Task: estimate the SevenNet-0 (machine-learned potential) result for Ti2MoRu [P4/mmm, #123].
Answer: formation energy -0.59 eV/atom

Task: estimate the OFR2 result for WCo2 [Immm, #71].
Answer: formation energy 0.07 eV/atom

Q: What does hybrid DFT (HSE06) give for NiNbTe [P3m1, #156] (remark: doubtful: it includes the strain energy of another functional's geometry)?
A: The formation energy is 0.06 eV/atom.

Task: estimate the DFT-PBEsol result for Ti2Zn2NiCuAl2 [P-4m2, #115].
Answer: formation energy -0.32 eV/atom

Task: estimate the DFT (LDA) result for YCuP2 [I-4m2, #119].
Answer: formation energy -0.90 eV/atom

Q: What does hybrid DFT (HSE06) give for Sr2Y [R-3m, #166]?
A: The formation energy is 0.22 eV/atom.

Task: estimate the DFT (r2SCAN) result for Sr2Al3GaS4Se4 [Pm, #6].
Answer: formation energy -1.52 eV/atom

Task: estimate the r2SCAN+rVV10 result for Na4GaICl4 [C2/m].
Answer: formation energy -1.74 eV/atom

Task: estimate the PET-MAD-S 1.6 (machine-learned potential) result for MgAgI3 [R-3, #148].
Answer: formation energy -0.98 eV/atom

Task: estimate the mBEEF result for NbW3 [Fm-3m, #225].
Answer: formation energy -0.08 eV/atom

Task: estimate the PET-OMAD-S (machine-learned potential) result for AgCuAl6 [Fm-3m, #225].
Answer: formation energy 0.01 eV/atom

Q: What does r2SCAN+rVV10 give for YMo2B6 [P6/mmm]?
A: The formation energy is -0.43 eV/atom.

Q: What does RPA@r2SCAN give for MgTa2Ti [P4/mmm]?
A: The formation energy is 0.20 eV/atom.

Q: What does DFT-PBEsol give for TiNiCu2 [P4/nmm, #129]?
A: The formation energy is -0.20 eV/atom.

Q: What does SCAN+rVV10 give for Ti3AgN [P63/mmc, #194]?
A: The formation energy is -0.86 eV/atom.

Task: estimate the optB88-vdW result for TiZrGeSe6 [R3, #146] (remark: doubtful: it includes the strain energy of another functional's geometry).
Answer: formation energy -0.87 eV/atom